Calculated properties

1. a-InGaO (In:Ga = 1:5), O atom (bonded to 1 In and 2 Ga; 3.13 Å from the defect) at interstitial H (charge +1; as a hydroxyl; nearest metals Ga at 2.5 Å, In at 2.6 Å, Ga at 2.6 Å, In at 2.6 Å and Ga at 2.7 Å): HSE06 on r2SCAN geometries (remark: such values missed their lab check; a learned potential made the glass) quadrupole coupling C_Q of ¹⁷O 4.84 MHz